First-principles data

## Mo₂Co₂Ni (I4/mmm, no. 139)
PET-OMat-S (machine-learned potential) results
bulk modulus B: 222 GPa

## In2Al4As3P3 (P3m1)
PET-OMat-S (machine-learned potential) results
bulk modulus B: 65 GPa

## BaGa₂Au₃ (P3̄m1, no. 164)
PET-OMAD-S (machine-learned potential) results
bulk modulus B: 69 GPa

## LaYCo₄Au₄As₄ (Pm, no. 6)
PET-OMat-S (machine-learned potential) results
bulk modulus B: 93 GPa